Computed values

Calculations on a C atom (in a molecule with no bond to the surface; bonded to H, 2 C and Ru; C-C 1.44 to 1.52 Å, C-Ru 2.16 Å; one of 4 alike) of intact adsorbed (benzene)(1,3-cyclohexadiene)ruthenium on α-cristobalite SiO₂(101) surface with 4.9 single silanol groups per nm² (surface coverage 0.61 nm⁻²) with r²SCAN on r²SCAN+rVV10 geometries yield a Bader charge on C in the ground state of -0.09 e, a Bader charge of C with the core hole (hole charge included) of -1.13 e, a ΔN_Bader of the adsorbate (core-hole state minus ground state, overestimates charge transfer) of 0.06 and a spread of the C 1s initial-state shifts across like atoms (highest minus lowest) of 0.38 eV.